formula & space group & system & method & remark & result \\
\hline
antiparallel bilayer of MoSi2N4 midway between AbBcBbA BaAcAaB and AbBcBbA CbBaBbC stacking & - & sites lettered from the bottom, anions in capitals & optB86b-vdW & not checked against measurements; sensitive to the choice of valence shells & energy relative to AbBcBbA BaAcAaB stacking 31.42 meV per unit cell; interlayer spacing between the facing atomic planes 3.076 Å \\
ZnO bulk & P63mc & etch reaction ZnO(s) + 2 HCl(g) + N2H4(g) → ZnCl2(N2H4)(g) + H2O(g) & RPBE//r2SCAN+rVV10 & only r2SCAN+rVV10 has a lab check's verdict & overall reaction energy per atom removed -1.51 eV \\
vapor-phase ligand metathesis of TiI4 with Al(CH3)3 giving Ti(CH3)I3 and Al(CH3)2I & - & - & r2SCAN-D4 on a saddle from the learned potential OrbMol-v2 & not checked against measurements; DFT didn't confirm this saddle & transition-state electronic energy relative to the separated reactants (singlet path, step 2 of 2) -25.3 kJ/mol \\
ScF3(100) at its fivefold site & - & top Sc atom (originally bonded to 5 F) carrying 3 Br (the surface has 3 F fewer), 1.62 nm² cell & r2SCAN+rVV10 & a state may be metastable & Bader charge of the Sc atom 2.15 e; total Bader charge of the ligands -2.04 e; outward displacement of the Sc atom 0.09 Å; length of the Sc atom's shortest bond to the surface 1.96 Å; number of the Sc atom's remaining bonds to the surface 3 \\
Sn_Ni in δ-Ni$_2$Si(100) (Ni-terminated, 3.8 Å below the surface) & - & axes b < a < c, Sn relaxes off the site & RPBE on rescaled rev-vdW-DF2 geometries & the same calculation in rev-vdW-DF2 missed its lab check on pure metals; the clean slab may be magnetic; a host atom moved far off its site & substitution energy (Sn taken from solid α-Sn, Ni returned to ferromagnetic solid Ni) 2.57 eV \\
an isolated pair of neutral V and I atoms & - & lowest electronic state found, positive if the I end is positive & scalar-relativistic r2SCAN & - & dipole moment (0.7 Å apart) -4.03 D; dipole moment (0.8 Å apart) -2.75 D; dipole moment (0.9 Å apart) -2.07 D; dipole moment (1 Å apart) -1.03 D; dipole moment (1.1 Å apart) 0.06 D; dipole moment (1.2 Å apart) -0.23 D \\
single He atom on a pristine freestanding h-BN monolayer & - & - & rev-vdW-DF2 on r2SCAN+rVV10 geometries & r2SCAN+rVV10 missed its lab check on the few such cases measured; partly strain, at r2SCAN+rVV10's lattice constant & energy relative to the free gas (at the transition state for passing through) 8.98 eV; barrier to pass through the sheet from its physisorption well 9.00 eV \\
gas-phase reaction GeCl(NMe2)3 → Ge(NMe2)3 + Cl & - & - & a collision-limit estimate on ωB97M-V//PBE0-D3(BJ) & not checked against measurements & log10 of an upper bound on the high-pressure rate constant in s⁻¹ (200 °C) -29.0; log10 of an upper bound on the high-pressure rate constant in s⁻¹ (300 °C) -21.0; log10 of an upper bound on the high-pressure rate constant in s⁻¹ (400 °C) -15.4 \\
the gas-phase dissociative electron attachment e⁻ + AlMe(NEtMe) → Al(NEtMe) + CH3⁻ & - & - & ωB97M-V//ωB97X-D3(BJ) & not checked against measurements & thermochemical threshold energy at 0 K 1.48 eV \\
gaseous SiF3(OiPr)⁻ & - & doublet, anion of: trifluoro(isopropoxy)silane & ωB97X-D3(BJ) & the ion is at best metastable & shortest Si-F distance (center to ligand) 1.650 Å; longest Si-F distance (center to ligand) 1.710 Å; Si-O distance 1.688 Å; smallest F-Si-F angle 93 degrees; largest F-Si-F angle 165 degrees; smallest F-Si-O angle 94 degrees \\
one Pt atom on free-standing monolayer 1T-PtSe2 with two Se vacancies, one in each face and as close as they can be & - & - & RPBE on r2SCAN+rVV10 geometries & the same calculation in r2SCAN+rVV10 missed its lab check & binding energy (at its deepest site, against the free atom, positive if bound) 4.64 eV; energy relative to the free atom (at the transition state for passing through) -2.86 eV; energy relative to an adatom on the pristine sheet (at its deepest site) -2.06 eV; energy relative to an adatom on the pristine sheet (at the transition state for passing through) -0.28 eV \\
amorphous HfSiO4 & - & reaction Si-O + H2O → Si-OH + H-O of one molecule with one Si-O bond, mean over 3 typical bonds & r2SCAN+rVV10 & barely checked against measurements; a learned potential made the glass; probably about 0.2 eV too low, to judge by coupled cluster on molecules; the search is unsure in glasses with a metal; at some sites the attacked bond doesn't fully break & transition-state energy (relative to the free gas and the empty glass) 1.31 eV \\
pristine NiAl (110) facet & - & C atom (bonded to 2 H and 2 C; one of 2 alike) of intact adsorbed BuSH, coverage 1.08 per nm² & PBEsol ΔSCF on r2SCAN+rVV10 geometries & not checked against measurements; the hole is probably overscreened in this small cell & core-level C 1s binding-energy shift (relative to C bonded to 2 H and 2 C in gaseous BuSH, 1.52 and 1.53 Å from its heavy neighbours, after adding the adsorbate-free surface's work function) -0.81 eV \\
ion-pair production in the gas phase (e + HfOBr → HfBr⁺ + O⁻ + e) & - & - & CCSD(T)//ωB97X-D3(BJ) & not checked against measurements & thermochemical threshold energy at 0 K 13.13 eV \\
thermal-mode ALD of NiSi$_2$, step 1 Ni(CO)$_4$, step 2 SiH$_3$N(CH$_3$)$_2$, on the Si-terminated NiSi$_2$(111) growth surface & - & doses: 10 Pa for 2 s then 100 Pa for 10 s, with 5 s purges & a mean-field microkinetic model on rev-vdW-DF2 (worse than guessing on published processes) & this model missed its lab check; growth from the precursor alone may be false; the model has no sink for the precursor's carbon, so any that stays limits growth; no sign that the precursor is stable; rests on which adsorbates are assumed to crowd each other & highest temperature of the ALD window (scanned from 50 to 400 °C) 250 °C \\
RuAl & Pm-3m & W migration by the vacancy mechanism, on Al's site, paired with a vacancy of Al & DFT (r2SCAN) & not checked against measurements; activation energies built on it missed their lab check & migration barrier (in all three dimensions) 4.81 eV; top of the highest hop in which the guest moves (above the lowest guest-vacancy pair) 4.81 eV \\